Calculated properties

r2SCAN+rVV10 predicts that the reaction Cl* + H* → HCl(g) (recombinative desorption) at the two atoms of one dimer (Si-Cl and Ge-H) on otherwise H-covered Si(001)-2×1 (2.36 nm² cell) has a ZPE contribution to the reaction energy, taken to the separated products of -0.07 eV.
r2SCAN+rVV10 predicts that the reaction H* + H* → H2(g) (recombinative desorption; both atoms leave one Si atom) with both atoms from the first of two neighbouring top atoms that aren't dimerised (SiH-H and SiH-H) on Si(001)-(2×1):H at an in-plane strain of +3.0% (2.51 nm² slab cell) has a ZPE contribution to the reaction energy, taken to the separated products of -0.16 eV.
r2SCAN+rVV10 gives the reaction N-SiH2Cl* + N2H4 → N-SiH2(NHNH2)* + HCl (co-reactant's ligand exchange; following N-H* + SiH2Cl2 → N-SiH2Cl* + HCl; the grafted Si is bonded to one NH of the surface) on β-Si3N4(0001) with mixed NH2 (6.0 per nm²) and NH (6.0 per nm²) termination (1.50 nm² slab cell) (remark: other bonds change too) a difference in zero-point energy between the separated products and the separated reactants (products minus reactants) of -0.11 eV.
r2SCAN+rVV10 gives the reaction C (second layer) + Si (top layer) → C (top layer) + Si (second layer) (direct exchange between the top two layers; the two bonded atoms swap places directly, with no adatom or vacancy to help) on H-covered Si(001)-2×1 (2.36 nm² cell) a zero-point vibrational energy (ZPVE) correction to the reaction energy of 0.09 eV.
r2SCAN+rVV10 predicts that the reaction H2(g) + Cl* → H* + HCl(g) (exchange with a surface group; the molecule's H atom bonds to the surface group's Cl atom, and the rest of the molecule stays on the surface) at a surface Al atom on otherwise H-covered AlN(0001) (H on three top atoms in four, a neighbouring Al bears H, 1.00 nm² cell) has a difference in zero-point energy between the separated products and the separated reactants (products minus reactants) of 0.06 eV.
r2SCAN+rVV10 gives the reaction Al-O + HCl → Al-Cl + H-O of one molecule with one Al-O bond in Al2O3 (amorphous) (one bond chosen as representative, 1.77 Å long, coordination 5 O at the attacked Al and 3 Al at the leaving O, angles to the bond at that O 130° and 134°) (remark: a learned potential made the glass; other bonds change too; the molecule falls apart with no barrier; the attacked bond doesn't fully break; counted from a lower form of the glass) a ΔE_ZPE for the reaction (starting from the free gas and the empty glass) of 0.20 eV.
r2SCAN+rVV10 gives the etch step *WCl4 + *Cl → WCl5(g) (the W is an adatom, and takes Cl from the terrace) on W(110) bearing 0.9 terrace Cl per nm² (lateral cell area of 1.13 nm²) (remark: the open-shell product is less sure) a ΔE_ZPE for the reaction to the separated products of -0.02 eV.
r2SCAN+rVV10 predicts that the reaction Ge2H6(g) → GeH3* + GeH3* (dissociative adsorption) at the two atoms of one dimer (bare Ge and bare Ge) on otherwise H-terminated Ge(001)-(2×1) (2.56 nm² slab cell) (remark: other bonds change too; the product isn't quite the equation's) has a ΔZPE of reaction (separated reactants → product) of -0.04 eV.
r2SCAN+rVV10 gives the etch step (*O)3Si(CH3) + HCl(g) → (*O)3SiCl + CH4(g) (HCl replacing CH3) on amorphous SiO2 with a surface Si-CH3 density of 4.1 nm⁻² (scission of the 1.84 Å bond at the Si with starting bonds Si-O 1.61, 1.64, 1.66 Å and Si-C 1.84 Å, in-plane cell area 1.45 nm²) (remark: may include the release of crowding strain; one patch of a glass that a learned potential made; one site of one small amorphous model) a zero-point correction ΔE_ZPE to the energy of reaction from isolated reactants to isolated products of 0.07 eV.
r2SCAN+rVV10 gives the etch step Cl2(g) → 2 Cl (each on 1 Zr) (Cl2 breaking its Cl-Cl bond) on clean ZrN(100) slab (lateral cell area of 1.36 nm²) (remark: its electronic state is in doubt) a ΔZPE of reaction (separated reactants → product) of 0.03 eV.
r2SCAN+rVV10 predicts that the reaction In-O + H2O → In-OH + H-O of one molecule with one In-O bond in InGaZnO4 (amorphous) (at one 2.27 Å bond picked as typical, with the attacked In bonded to 6 O, and the leaving O to 2 Ga, 1 Zn and 1 In at angles of 95°, 96° and 96° to the bond) (remark: a learned potential made the glass; other bonds change too; the attacked bond doesn't fully break) has a ΔE_ZPE for the reaction (starting from the free gas and the empty glass) of 0.09 eV.